DFT results

formula & space group & system & theory & remark & result \\
\hline
indium zinc oxide (amorphous, 5 In per 1 Zn) & - & O atom (bonded to 3 In and 1 Zn at 2.10 to 2.12 Å), melt-quench model no. 4, without defects & HSE06 on r2SCAN geometries & such values missed their lab check; a learned potential made the glass & quadrupole coupling C_Q of ¹⁷O 3.18 MHz \\
free-standing (100) slab of polar orthorhombic (Pca21) HfO$_{2}$ with 6 cation layers & - & clean 1×2 slab, polar direction c, 1 V_O and 2 substitutional Lu on Hf sites per 51 Å² cell, dopants in cation layer 1 (surface) & LDA on r2SCAN+rVV10 geometries & the same calculation in r2SCAN+rVV10 missed its lab check; the doped film is only metastable; the doped film is only metastable with the dopants in the middle; includes a rearrangement of a face with the dopants in the middle & segregation energy from the film's middle (negative if favorable) -0.496 eV per Lu \\
pristine (0001) facet of Co & - & ordered monolayer of the carboxylic acid C8H8O2 (R-COOH → RCOO* + ½ H2, R = benzyl), 3.17 × 10¹⁴ molecules/cm², 1 per cell & rev-vdW-DF2 & - & mean number of bonds to the surface 2 per molecule; mean bond length from the molecule's O to the surface's Co 1.96 Å \\
bulk AlN (P63mc) in which oxygen occupies 6.25% of the nitrogen positions (impurity density 3.0×10²¹ cm⁻³) & - & periodic dopants in charge state q = 0, undoped lattice parameters from r2SCAN, w/o SOC & LAK on r2SCAN geometries & the same calculation in HSE06 missed its lab check & rise of the absorption edge (undoped host with as many electrons in rigid bands) 1.119 eV; optical effective mass (undoped host with as many electrons in rigid bands) 0.553 m_e; unscreened plasma energy (undoped host with as many electrons in rigid bands) 2.74 eV \\
wurtzite AlN co-doped with Mg (8.33% of cation sites) and V (4.17% of cation sites) & - & zero stress, one Al$_{42}$Mg$_{4}$V$_{2}$N$_{48}$ SQS supercell, coherent switching path through the planar layered-hexagonal structure & r2SCAN+rVV10 & - & volume per cation site (at the transition state) 20.01 Å³; c/a ratio (at the transition state) 1.312; calculated band gap (at the transition state) 0.6 eV \\
gallium zinc oxide (amorphous, 5 Ga per 1 Zn) & - & Ga atom (neighbours O at 1.85, 1.86 and 1.88 Å; H at 1.55 Å; nearest metal Ga at 2.75 Å; 1.55 Å from the defect) at interstitial H (charge -1; as H on metal; nearest metals Ga at 1.5 Å, Ga at 2.5 Å, Ga at 2.8 Å, Ga at 2.9 Å and Ga at 2.9 Å) & LAK ΔSCF on r2SCAN geometries & not checked against measurements; a learned potential made the glass; usually not the lowest form at this charge; includes a lasting rearrangement of the glass; without the cell's charged background, about 0.2 eV higher per unit of positive charge & core-level Ga 2p binding-energy shift (relative to its element's mean in the defect-free film) -0.35 eV \\
dissociation of adsorbed SiI$_{2}$CH$_{3}$ into adsorbed SiICH$_{3}$ and adsorbed I on the Si-terminated (021) surface of C49-TiSi$_{2}$ (indexed with a < c < b) & - & - & harmonic transition-state theory on rev-vdW-DF2 & this method missed its lab check on barriers; the surface itself rearranges & log10 of the forward rate constant in s⁻¹ (200 °C) 10.5; log10 of the forward rate constant in s⁻¹ (300 °C) 10.9; log10 of the forward rate constant in s⁻¹ (400 °C) 11.2; log10 of the backward rate constant in s⁻¹ (300 °C, per site at unit coverages) 3.9 \\
loss of one O atom from adsorbed CH$_{3}$NC(CH$_{3}$)NCH$_{2}$O to the Cu(111) surface, leaving CH$_{3}$NC(CH$_{3}$)NCH$_{2}$* and O* & - & - & harmonic transition-state theory on r2SCAN+rVV10//rev-vdW-DF2 & the same calculation in rev-vdW-DF2 missed its lab check on barriers & log10 of the forward rate constant in s⁻¹ (200 °C) 2.2; log10 of the forward rate constant in s⁻¹ (300 °C) 4.0; log10 of the forward rate constant in s⁻¹ (400 °C) 5.4; log10 of the backward rate constant in s⁻¹ (300 °C, per site at unit coverages) 8.7 \\
PtAl2 & Fm-3m & Br trapped at a vacancy of Al, Br next to 4 Pt and 6 Al, including the vacancy's formation, Br taken from HBr with release of H2, removed Al referred to the pure element & r2SCAN+rVV10 on rescaled r2SCAN geometries & not checked against measurements & solution energy (without zero-point energy) 2.94 eV; solution energy (with zero-point energy from r2SCAN) 2.93 eV \\
amorphous In-Zn oxide (In:Zn = 1:2) & - & O atom (bonded to 4 In; 3.52 Å from the defect) at interstitial H (charge +1; as a hydroxyl; nearest metals Zn at 2.3 Å, Zn at 2.4 Å, In at 2.5 Å, Zn at 2.5 Å and Zn at 2.6 Å) & HSE06 on r2SCAN geometries & such values missed their lab check; a learned potential made the glass & quadrupole coupling C_Q of ¹⁷O 1.49 MHz \\
uncoated TiC(100) substrate & - & ordered monolayer of the phosphonic acid C12H27O3P (R-PO(OH)2 → RPO3H* + ½ H2, R = dodecyl), 3.57 × 10¹⁴ molecules/cm², 1 per cell & optB88-vdW on rev-vdW-DF2 geometries & not checked against measurements & reaction energy per molecule (from the uncoated surface and the gas, negative if favourable) -3.33 eV \\
amorphous HfO2 on monolayer WSe2 & - & W atom (bonded to 5 Se at 2.49 to 2.53 Å and 2 W at 3.09 to 3.11 Å; 2.5 Å from the defect's centre; 3.1 Å into the monolayer WSe2 from the other interface) at a Se vacancy (charge 0; 1.6 Å into the monolayer WSe2 from the interface) in a stack & HSE06 ΔSCF on HSE06+D3(BJ) geometries & atoms' shifts narrowly missed their lab check; one small model of the interface & core-level W 4f binding-energy shift (relative to the same atom without the defect) 0.01 eV \\
intermediate in the aqueous cleavage of the Si-H bond of Si(OH)-H on an edge of a ten-atom cage cut from silicon and capped with H, as on a (100) face (a cluster model of silicon) by F⁻ with NH4⁺ & - & 3 further explicit waters, etchant at 1 mol/L, its parts already together, associative path; at this point: adduct & B3LYP-D4/C-PCM & - & Si-H distance (bond to the leaving group) 1.545 Å; Si-F distance (new bond) 1.908 Å; angle between the new bond and the bond to the leaving group 175 degrees \\
indium zinc oxide (amorphous, 1 In per 1 Zn) & - & O atom (neighbours In at 2.08 Å (which has 5 O), In at 2.12 Å (6 O), In at 2.12 Å (6 O)), defect-free, melt-quenched sample 5, broadened by 1 eV, energy scale aligned to the experimental peak of ZnO & r2SCAN with half a core hole & not checked against measurements; a learned potential made the glass & peak cross-section of the O K-edge absorption (1st of 2 peaks) 1.29 Mb; peak cross-section of the O K-edge absorption (2nd of 2 peaks) 1.06 Mb \\
amorphous In-Zn oxide (In:Zn = 2:1) & - & O atom (bonded to 3 In and 1 Zn; 2.68 Å from the defect) at an O vacancy (charge +2; the missing O was bonded to 4 In; nearest metals In at 2.1 Å, In at 2.3 Å, In at 2.5 Å, In at 2.6 Å and In at 3.3 Å) & HSE06 on r2SCAN geometries & such values missed their lab check; a learned potential made the glass & quadrupole coupling C_Q of ¹⁷O 4.99 MHz \\
amorphous 2:1:1 indium-gallium-zinc oxide & - & O atom (neighbours Ga at 1.88 Å (which has 4 O), Ga at 2.01 Å (4 O), Zn at 2.07 Å (4 O), In at 2.24 Å (5 O); 2.52 Å from the defect) at an O vacancy (charge +2; the missing O was bonded to 2 Ga and 1 Zn; nearest metals Ga at 1.8 Å, Zn at 1.9 Å, Ga at 2.7 Å, Ga at 2.7 Å and Ga at 3.4 Å) & r2SCAN & not checked against measurements; a learned potential made the glass; without the cell's charged background, about 0.2 eV higher per unit of positive charge; with the core hole its sign may differ & initial-state O 1s binding-energy shift (relative to its element's mean in the defect-free film) 1.04 eV; initial-state O 1s binding-energy shift (relative to the same atom without the defect) 1.07 eV \\